First-principles data

alpha-GeTe, Nb$_{\mathrm{Ge}}$ defect, 1 in every 27 substituted; GGA-PBEsol; ΔE$_{sub}$ 1.0 eV
YSc$_{2}$In$_{3}$N$_{6}$ [#25], Cd$_{\mathrm{In}}$ defect (site 1 of 3), 1 in every 6 substituted; r²SCAN+SOC; ΔE$_{sub}$ 1.8 eV